DFT results

Task: estimate the PET-OMAD-S (machine-learned potential) result for LuPtIn in P-62m.
Answer: formation energy -0.96 eV per atom

Q: What does GGA-PBEsol give for W2MoS9 in Cmmm?
A: The formation energy is -0.06 eV per atom.

Q: What does PBEsol+D3 give for SrCdGeTe4 in P-42m (remark: doubtful: it includes the strain energy of another functional's geometry)?
A: The formation energy is -0.59 eV per atom.

Q: What does r²SCAN give for TaSiC2 in R3m (remark: doubtful: it includes the strain energy of another functional's geometry)?
A: The formation energy is -0.02 eV per atom.

Q: What does GGA-PBE give for lead tungsten oxide (Pb2WO5) in C2/m, monoclinic?
A: The formation energy is -1.75 eV per atom.

Task: estimate the GGA-PBE result for silver telluride (AgTe3) in Im-3m, cubic.
Answer: formation energy -0.02 eV per atom

Task: estimate the LDA result for WTiO4 in P-421m (remark: doubtful: it includes the strain energy of another functional's geometry).
Answer: formation energy -2.81 eV per atom

Task: estimate the revPBE+D3(BJ) result for aluminum gallium phosphide (AlGaP2) in Cm, monoclinic.
Answer: formation energy -0.50 eV per atom

Q: What does PET-OMAD-S (machine-learned potential) give for HgInGaTe4 in I-4?
A: The formation energy is -0.26 eV per atom.

Q: What does PBE+D3(BJ) give for a sheet of InGaSeTe in Cm (1 layer)?
A: The formation energy is -0.30 eV per atom.

Q: What does GGA-PBEsol give for Sn2GeSi7C2 in Cm, monoclinic?
A: The formation energy is 0.32 eV per atom.

Task: estimate the optB88-vdW result for Hf2PtCu intermetallic in P4/mmm, tetragonal (remark: doubtful: it includes the strain energy of another functional's geometry).
Answer: formation energy -0.62 eV per atom

Q: What does r²SCAN give for iridium cobalt silicide (IrCoSi2) in P21, monoclinic (remark: doubtful: it includes the strain energy of another functional's geometry)?
A: The formation energy is -0.52 eV per atom.

Task: estimate the LDA result for a sheet of tantalum sulfide (Ta2S5) in C2/m, monoclinic (layer count 1) (remark: doubtful: it includes the strain energy of another functional's geometry).
Answer: formation energy -0.94 eV per atom

Q: What does MACE-MPA-0 (machine-learned potential) give for Mg2BeB2O6 in Pnn2?
A: The formation energy is -2.63 eV per atom.

Task: estimate the rev-vdW-DF2 result for a sheet of Ga6Te3Se2S (remark: doubtful: it includes the strain energy of another functional's geometry).
Answer: formation energy -0.38 eV per atom